Computed values

- V12AuGa3 in Pmmm: r2SCAN meta-GGA atomic volume 14.0 Å3/atom
- AlCaO₄Y in I4mm: r2SCAN meta-GGA atomic volume 11.2 Å3/atom
- K₃NaPa₂Te₆ in C2/m: r2SCAN+rVV10 atomic volume 36.5 Å3/atom
- B₃Fe₁₀Ga in Fm3̄m: r2SCAN meta-GGA atomic volume 10.8 Å3/atom